We ran DFT-LDA on Al₄PAsSb₂ (space group Pmm2, no. 25) and found that its calculated smallest direct gap is 0.962 eV.

When NiPt3Cu8 (space group P-3m1) is calculated with PET-OMat-S (machine-learned potential) (remark: without LO-TO splitting), the top zone-centre optical mode is 241 cm^-1.

When Ti₂Ag (space group I4/mmm, no. 139) is calculated with TM, the mean atomic volume is 16.9 Å3/atom.

We ran Stillinger-Weber (force field) on Hg₇S₅Te₂ (space group R3m, no. 160) and found that its Hill shear modulus is 18.41 GPa, its Young's modulus E in the Hill approximation is 49.94 GPa, its C11 is 81.25 GPa, its C12 is 45.13 GPa, its C13 is 44.17 GPa and its C33 is 92.46 GPa.